Hf2ZnGeSb2 (#115) by DFT (r2SCAN) → calculated density 9.73 g/cm³, energy relative to competing phases 144 meV/atom, atomization energy per atom 4.21 eV atom⁻¹, DOS(E_F) 0.65 per eV per atom
Na-Ta-In compound NaTa2In (#129) by DFT (PBEsol) → volume per atom 21.9 Å3/atom
PaV2Si2C (#123) by DFT (r2SCAN) → K_0 197 GPa
calcium uranium oxide (CaUO4) (#65) by DFT (r2SCAN) → volume per atom 14.8 Å3/atom
lanthanum indium oxide (La3In5O12) (#230) by DFT (r2SCAN) → optical dielectric constant calculated with r2SCAN 4.21
Te2O5 (#4) by hybrid DFT (HSE06) → computed bandgap 3.29 eV
Ti-Ta-Co compound TiTaCo (#107), (110)-oriented surface by DFT (PBEsol) → specific surface energy 2.59 J m⁻²
NaGdZn6V16O48 (P1) by DFT (r2SCAN) → computed bandgap 2.55 eV
nickel aluminum silicide (Ni8Al2Si) (#139), (001)-oriented surface, spin polarisation off by DFT (r2SCAN) → specific surface energy 2.46 J m⁻²
rubidium silver vanadium selenide (Rb2AgVSe4) (#70) by r2SCAN+rVV10 → heat of formation -1.01 eV atom⁻¹
titanium tantalum niobium nitride (Ti26Ta3Nb3N32) (#155), neutral N vacancy defect by DFT (r2SCAN) → vacancy-induced change in total magnetic moment 0.00 μB
Sr4LaAsSe4 (P42/m), neutral Se vacancy by r2SCAN+rVV10 → vacancy-induced change in total magnetic moment 0.97 μB
CrZr30TiO15N33 (P1) by DFT (r2SCAN) → volume per atom 12.9 Å3/atom
lithium indium vanadium oxide (Li3InV2O8) (#146) by DFT (r2SCAN) → K_0 58 GPa
Sc2O2S (P63/mmc), Cr on Sc's site by r2SCAN, against HSE06's band edges → donor level below the CBM 2.95 eV, defect acceptor level above the valence band edge 2.30 eV, depth of the defect's deepest level from the nearer band edge 0.88 eV
strontium calcium tin telluride (SrCa2SnTe4) (#166) by r2SCAN+rVV10 → volume per atom 33.3 Å3/atom
SrCu2GeSe4 (#152) by hybrid DFT (HSE06) → computed bandgap 1.63 eV
nickel oxide (Ni8O7) (#11) by DFT (r2SCAN) → total magnetic moment per atom 0.00 Bohr magnetons per atom
Zr-Pt-Al compound ZrPt5Al (#123), (001)-oriented surface by DFT (r2SCAN) → specific surface energy 1.97 J m⁻²
lanthanum copper oxide (LaCu2O4) (#15) by r2SCAN+U+rVV10 → K_0 161 GPa
Ag16InB15O32 (P1) by r2SCANh → total magnetic moment per atom 0.00 Bohr magnetons per atom
MgHf4Nb6Sn4C8 (P2/m) by DFT (r2SCAN) → calculated density 8.69 g/cm³, energy relative to competing phases 82 meV/atom, atomization energy per atom 6.69 eV atom⁻¹, DOS(E_F) 0.33 per eV per atom
scandium osmium germanide (Sc4Os7Ge6) (#229) by DFT (r2SCAN) → maximum local magnetic moment 0.17 μB, magnetization 0.05 T, unsigned degree of spin polarisation at E_F 12 %
Pt-Ga-Al compound Pt2GaAl (#4), (100)-oriented surface by DFT (r2SCAN) (remark: on (100), C next to Pt, O to Al) → energy barrier for dissociating gaseous CO2 on the surface (r²SCAN) 0.97 eV, r2SCAN CO2* dissociation barrier 1.10 eV, r2SCAN saddle-point energy for CO2 dissociation 0.97 eV